Simulation summary

## HfZrTi₂S₈ (space group P2/m, no. 10)
r2SCAN+D3(BJ) results
remark: doubtful
mean electron mass: 0.82 electron masses